First-principles data

Formula	Space group	Case	Theory	Remark	γ_surf [J/m^2]
Ag2MgTe2	P42/nmc	(203) surface	r²SCAN+rVV10	perhaps lowered by a distortion	0.34
Zr2RhIrGeTe	Pmm2	(010) surface	r²SCAN	may be polar	1.68
Y2Cu3Zn8Al6	R-3m	(0001) surface	GGA-PBEsol	-	1.20
AsO3Tl (100) surface	P2_1/c, #14	-	r²SCAN	-	0.15
AsO5RuTh3 (203) surface	P4/nmm, #129	-	r²SCAN	-	1.24
GeMg8Sb (103) surface	Pmmm, #47	-	r²SCAN+rVV10	-	0.75
B2LiMg6 (0001) surface	P-6m2, #187	-	GGA-PBEsol	-	0.43
C4W4Yb (130) surface	I4/m, #87	-	r²SCAN	-	2.25